First-principles data

At the r²SCAN level, a neutral S-on-Cu antisite (3-fold site) in NaCu4S4 (space group P-3m1) (36-atom cell) shows a density of states within about 0.4 eV of the Fermi level of 0.227 states/eV per atom.

According to SevenNet-0 (machine-learned potential), a neutral La monovacancy (VLa) in La2ZrRh4Sb3 (lanthanum zirconium rhodium antimonide) (space group P-4m2) (supercell size: 30 atoms, reference: pure elements) has a defect formation energy of 3.38 eV.

At the MACE-MPA-0 (machine-learned potential) level, a neutral Hf monovacancy (VHf) in intermetallic HfRhNi2 (space group P4/mmm) (supercell size: 32 atoms, reference: pure elements) shows a defect formation energy of 4.72 eV.

At the PET-OMat-S (machine-learned potential) level, YScTe (yttrium scandium telluride) (space group P4/nmm) shows a bulk modulus of 69 GPa.

At the HSE level, Sn4Ge4BSi15 (space group Cm) shows a computed gap between filled and empty levels of 0.000 eV.

At the LDA (VWN) level, Ti3Ge (space group Cmcm) shows a density of states within about 0.2 eV of the Fermi level of 0.967 states/eV per atom.

At the r²SCAN level, a Bi atom occupying a Te lattice site (BiTe) in InSbTe2 (space group R-3m) (dopant: Bi, 7.14%) shows a lattice constant a of 4.467 Å, a lattice constant c of 22.18 Å, a mean distance from the doped site to its 6 nearest neighbours of 3.160 Å and a change in volume per atom of -0.420 %.

At the DFT-LDA level, a neutral Al-on-Ga antisite in InGa2AlAs4 (space group C2/m) (32-atom cell, from the pure elements) (remark: doubtful: it includes the strain energy of another functional's geometry) shows a defect formation energy of -0.50 eV.

At the MACE-MPA-0 (machine-learned potential) level, La4Al3InO4 (space group I4mm) shows a volume of 22.6 Å³ per atom.

According to GGA-PBEsol, a Lu atom occupying a Sc lattice site (LuSc) (site 1 of 3) in intermetallic MgSc5 (space group P-6m2) (sublattice concentration 1/20) has a density of states within about 0.4 eV of the Fermi level of 1.611 states/eV per atom.

At the r²SCAN level, the (100) facet of MgLu2Ge2 (magnesium lutetium germanide) (space group P4/mbm) (film thickness 14.1 Å) shows a work function of 3.22 eV.

According to HSE, intermetallic Mn5FeCo6 (space group Cmmm) has a net moment of 2.49 μB per atom.

According to SOGGA, neutral interstitial Li (Li_{i}) in Ba2Zr6O13 (barium zirconium oxide) (space group C2/m) (supercell size: 42 atoms, reference: pure elements) (remark: doubtful: it includes the strain energy of another functional's geometry) has a defect formation energy of 0.33 eV.

According to GGA-PBEsol, a neutral Ga vacancy (next to 2 P and 2 Sb) in Ga3Al4P3Sb4 (space group Cm) (42-atom cell) has a mean outward shift of the defect site's first shell of neighbours of -0.260 Å and a largest shift of a host atom of 0.662 Å.

At the GGA-PBEsol level, Nb4Ni3PtSi8 (space group I-42m) shows a density of states within about 0.4 eV of the Fermi level of 0.549 states/eV per atom and an energy of mixing from NbNiSi2 and NbPtSi2 in the P4/nmm structure of -6.147 meV/atom.

At the r2SCAN+D3(BJ) level, Ti2NbTe6 (titanium niobium telluride) (space group C2/m) shows a density of 6.348 g/cm³, a mean distance to the nearest neighbour of 2.764 Å, a lattice constant a of 17.51 Å, a lattice constant b of 3.727 Å, a lattice constant c of 8.155 Å and a β of the conventional cell of 110.2 °.

At the GGA-PBEsol level, Au2SeCl2 (space group P-1) (remark: without LO-TO splitting) shows a top optical phonon of 289 cm⁻¹.

At the GGA-PBEsol level, intermetallic Mn2Fe (space group C2/c) shows an energy of formation of -0.06 eV per atom.

According to HSE, the (10-10) facet of Hf3Ti3Ge2Si (space group P-62m) (film thickness 18.1 Å) has a density of states within about 0.2 eV of the Fermi level of 0.476 states/eV per atom.

At the DFT-LDA level, Zn4SeTe3 (space group Cm) (remark: doubtful: it includes the strain energy of another functional's geometry) shows an energy of formation of -0.42 eV per atom.

According to GGA-PBEsol, La4Bi3Te (space group I4/mmm) has an elastic constant C33 of 141.4 GPa, an elastic constant C44 of 16.17 GPa and a Poisson's ratio (Hill average) of 0.275.

According to PBEsol+SOC, a substitutional Ni impurity (NiC) in carbon (space group Fd-3m) (sublattice concentration 1/54) (remark: doubtful: the moment doesn't fit the electron count, so bands are partly filled on this k-mesh) has a net spin moment of the cell of 0.814 μB, a largest spin moment on one atom of 0.340 μB and a largest orbital moment on one atom, in size of 0.010 μB.

According to HSE, the (110) facet of intermetallic FePt4Zn (space group P4/mmm) (film thickness 7.7 Å) has a net moment of 0.70 μB per atom.

At the GGA-PBEsol level, Zr3TiVGe3 (zirconium titanium vanadium germanide) (space group P-31m) shows a density of states within about 0.4 eV of the Fermi level of 0.602 states/eV per atom.